DFT results

Boltzmann equation in r2SCAN+rVV10 run on CaBi2O4 (space group C2/m) finished: ratio of coherence conductivity κ_c to total lattice thermal conductivity κ_L at 300 K (BTE with the r2SCAN functional) = 6.85 %, κ_L,max/κ_L,min at 300 K (r2SCAN, BTE) = 2.32, worst-direction phonon thermal conductivity k_ph at 300 K (Boltzmann transport, r2SCAN) = 2.75 W/(m·K), average frequency-normalised phonon linewidth at 300 K (Boltzmann transport, r2SCAN) = 3.24 %, direction-averaged lattice contribution to the thermal conductivity at 300 K from Boltzmann transport theory at the r2SCAN level = 4.13 W/(m·K), average lattice thermal conductivity at 300 K for a grain size of 20 nm (r2SCAN+rVV10) = 2.29 W/(m·K)
Boltzmann equation in r2SCAN run on β-Ca3Al2N4 finished: ratio of coherence conductivity κ_c to total lattice thermal conductivity κ_L at 300 K (BTE with the r2SCAN functional) = 9.99 %, κ_L,max/κ_L,min at 300 K (r2SCAN, BTE) = 1.30, worst-direction phonon thermal conductivity k_ph at 300 K (Boltzmann transport, r2SCAN) = 5.08 W/(m·K), average frequency-normalised phonon linewidth at 300 K (Boltzmann transport, r2SCAN) = 1.76 %, average κ_L (r2SCAN, 300 K) = 5.75 W/(m·K)
Boltzmann equation in r2SCAN run on tetragonal Ge1 Mg3 N4 Sr1 (space group I41/a, No. 88) finished: ratio of coherence conductivity κ_c to total lattice thermal conductivity κ_L at 300 K (BTE with the r2SCAN functional) = 19.70 %, κ_L,max/κ_L,min at 300 K (r2SCAN, BTE) = 1.10, κ_lat along the lowest-conductivity axis (T = 300 K, r²SCAN) = 3.45 W/(m·K), average frequency-normalised phonon linewidth at 300 K (Boltzmann transport, r2SCAN) = 1.33 %, direction-averaged lattice contribution to the thermal conductivity at 300 K from Boltzmann transport theory at the r2SCAN level = 3.56 W/(m·K)
Boltzmann equation in r2SCAN run on orthorhombic N3 Na1 Si2 (space group Cmc21, No. 36) finished: ratio of coherence conductivity κ_c to total lattice thermal conductivity κ_L at 300 K (BTE with the r2SCAN functional) = 0.99 %, κ_L,max/κ_L,min at 300 K (r2SCAN, BTE) = 1.24, worst-direction phonon thermal conductivity k_ph at 300 K (Boltzmann transport, r2SCAN) = 34.08 W/(m·K), average frequency-normalised phonon linewidth at 300 K (Boltzmann transport, r2SCAN) = 0.60 %, average κ_L (r2SCAN, 300 K) = 38.74 W/(m·K)
Boltzmann equation in r2SCAN run on orthorhombic Ca1 O3 Zn2 (space group Cmc21, No. 36) finished: ratio of coherence conductivity κ_c to total lattice thermal conductivity κ_L at 300 K (BTE with the r2SCAN functional) = 4.11 %, κ_L,max/κ_L,min at 300 K (r2SCAN, BTE) = 1.48, worst-direction phonon thermal conductivity k_ph at 300 K (Boltzmann transport, r2SCAN) = 7.25 W/(m·K), average frequency-normalised phonon linewidth at 300 K (Boltzmann transport, r2SCAN) = 2.09 %, direction-averaged lattice contribution to the thermal conductivity at 300 K from Boltzmann transport theory at the r2SCAN level = 8.86 W/(m·K)
Boltzmann equation in r2SCAN+rVV10 run on MgIn2SnAs4 (space group I-42m) finished: ratio of coherence conductivity κ_c to total lattice thermal conductivity κ_L at 300 K (BTE with the r2SCAN functional) = 0.67 %, κ_L,max/κ_L,min at 300 K (r2SCAN, BTE) = 1.01, worst-direction phonon thermal conductivity k_ph at 300 K (Boltzmann transport, r2SCAN) = 12.55 W/(m·K), average frequency-normalised phonon linewidth at 300 K (Boltzmann transport, r2SCAN) = 0.87 %, direction-averaged lattice contribution to the thermal conductivity at 300 K from Boltzmann transport theory at the r2SCAN level = 12.64 W/(m·K), average lattice thermal conductivity at 300 K for a grain size of 20 nm (r2SCAN+rVV10) = 2.2 W/(m·K)
Boltzmann equation in r2SCAN run on hexagonal Lu1 O3 Sc1 (space group P63cm, No. 185) finished: ratio of coherence conductivity κ_c to total lattice thermal conductivity κ_L at 300 K (BTE with the r2SCAN functional) = 7.31 %, κ_L,max/κ_L,min at 300 K (r2SCAN, BTE) = 1.06, κ_lat along the lowest-conductivity axis (T = 300 K, r²SCAN) = 8.69 W/(m·K), average frequency-normalised phonon linewidth at 300 K (Boltzmann transport, r2SCAN) = 1.99 %, direction-averaged lattice contribution to the thermal conductivity at 300 K from Boltzmann transport theory at the r2SCAN level = 9.06 W/(m·K); vs lab value: Lu1 O3 Sc1 (cubic sesquioxide, Ia-3): thermal conductivity 3.9 W/(m K) (single crystal, undoped)
Boltzmann equation in r2SCAN+rVV10 run on monoclinic As1 Ge1 Te3 (space group P21/m, No. 11) finished: ratio of coherence conductivity κ_c to total lattice thermal conductivity κ_L at 300 K (BTE with the r2SCAN functional) = 25.38 %, average frequency-normalised phonon linewidth at 300 K (Boltzmann transport, r2SCAN) = 6.44 %
Boltzmann equation in r2SCAN run on Cs3GeTe3 (space group C2/c) finished: ratio of coherence conductivity κ_c to total lattice thermal conductivity κ_L at 300 K (BTE with the r2SCAN functional) = 51.00 %, κ_L,max/κ_L,min at 300 K (r2SCAN, BTE) = 1.76, worst-direction phonon thermal conductivity k_ph at 300 K (Boltzmann transport, r2SCAN) = 0.17 W/(m·K), average frequency-normalised phonon linewidth at 300 K (Boltzmann transport, r2SCAN) = 5.62 %, average κ_L (r2SCAN, 300 K) = 0.22 W/(m·K)
Boltzmann equation in r2SCAN run on wolframite-type ScNbO4 (space group P2/c, No. 13) finished: ratio of coherence conductivity κ_c to total lattice thermal conductivity κ_L at 300 K (BTE with the r2SCAN functional) = 6.00 %, κ_L,max/κ_L,min at 300 K (r2SCAN, BTE) = 1.84, worst-direction phonon thermal conductivity k_ph at 300 K (Boltzmann transport, r2SCAN) = 5.70 W/(m·K), average frequency-normalised phonon linewidth at 300 K (Boltzmann transport, r2SCAN) = 1.90 %, direction-averaged lattice contribution to the thermal conductivity at 300 K from Boltzmann transport theory at the r2SCAN level = 8.33 W/(m·K), r²SCAN κ_l,avg at T = 300 K and grain size d = 20 nm = 4.23 W/(m·K)
Boltzmann equation in r2SCAN run on orthorhombic O4 Sn1 Zr1 (space group Cmmm, No. 65) finished: ratio of coherence conductivity κ_c to total lattice thermal conductivity κ_L at 300 K (BTE with the r2SCAN functional) = 1.23 %, κ_L,max/κ_L,min at 300 K (r2SCAN, BTE) = 1.62, worst-direction phonon thermal conductivity k_ph at 300 K (Boltzmann transport, r2SCAN) = 24.23 W/(m·K), mode-averaged phonon linewidth normalized by frequency at 300 K with the r2SCAN meta-GGA = 1.3 %, direction-averaged lattice contribution to the thermal conductivity at 300 K from Boltzmann transport theory at the r2SCAN level = 29.77 W/(m·K)
Boltzmann equation in r2SCAN+rVV10 run on trigonal Bi4 Mg5 Sr1 (space group P-3m1, No. 164) finished: ratio of coherence conductivity κ_c to total lattice thermal conductivity κ_L at 300 K (BTE with the r2SCAN functional) = 9.62 %, r2SCAN+rVV10 anisotropy ratio (max/min) of the lattice thermal conductivity at 300 K = 1.08, mean relative phonon linewidth at 300 K (dispersion-corrected r2SCAN) = 4.9 %
Boltzmann equation in r2SCAN run on tetragonal Ba1 Hf1 N2 (space group P4/nmm, No. 129) finished: ratio of coherence conductivity κ_c to total lattice thermal conductivity κ_L at 300 K (BTE with the r2SCAN functional) = 2.93 %, κ_L,max/κ_L,min at 300 K (r2SCAN, BTE) = 1.80, worst-direction phonon thermal conductivity k_ph at 300 K (Boltzmann transport, r2SCAN) = 4.20 W/(m·K), average frequency-normalised phonon linewidth at 300 K (Boltzmann transport, r2SCAN) = 1.72 %, direction-averaged lattice contribution to the thermal conductivity at 300 K from Boltzmann transport theory at the r2SCAN level = 6.45 W/(m·K), r²SCAN κ_l,avg at T = 300 K and grain size d = 20 nm = 3.47 W/(m·K)
Boltzmann equation in r2SCAN+rVV10 run on orthorhombic Au1 Te3 Y4 (space group Cmmm, No. 65) finished: ratio of coherence conductivity κ_c to total lattice thermal conductivity κ_L at 300 K (BTE with the r2SCAN functional) = 3.34 %, average frequency-normalised phonon linewidth at 300 K (Boltzmann transport, r2SCAN) = 0.86 %
Boltzmann equation in r2SCAN+rVV10 run on Sr2P2Se6 (space group P21/c) finished: ratio of coherence conductivity κ_c to total lattice thermal conductivity κ_L at 300 K (BTE with the r2SCAN functional) = 10.90 %, κ_L,max/κ_L,min at 300 K (r2SCAN, BTE) = 1.31, worst-direction phonon thermal conductivity k_ph at 300 K (Boltzmann transport, r2SCAN) = 1.20 W/(m·K), average frequency-normalised phonon linewidth at 300 K (Boltzmann transport, r2SCAN) = 1.84 %, isotropically averaged lattice contribution to the thermal conductivity at 300 K (vdW-corrected r2SCAN) = 1.33 W/(m·K)
Boltzmann equation in r2SCAN run on monoclinic Cu2 Ga2 S3 Te1 (space group C2, No. 5) finished: ratio of coherence conductivity κ_c to total lattice thermal conductivity κ_L at 300 K (BTE with the r2SCAN functional) = 1.47 %, κ_L,max/κ_L,min at 300 K (r2SCAN, BTE) = 1.24, worst-direction phonon thermal conductivity k_ph at 300 K (Boltzmann transport, r2SCAN) = 6.93 W/(m·K), average frequency-normalised phonon linewidth at 300 K (Boltzmann transport, r2SCAN) = 2.68 %, average κ_L (r2SCAN, 300 K) = 7.9 W/(m·K)